Calculated properties

* monoclinic ordered InSe₀.₅S₀.₅ in P2₁/m: r2SCANh calculated direct band gap 1.499 eV
* monoclinic C₆H₈O₂ in C2/c: HSE06+D3(BJ) calculated direct band gap 3.674 eV